First-principles data

Pd3PtAu2Zn2 (I4mm) by r2SCAN+SOC (remark: doubtful: it includes the strain energy of another functional's geometry) → enthalpy of mixing ΔH_mix from the P4/mmm end members Pd2AuZn and Pt2AuZn -2.614 meV per atom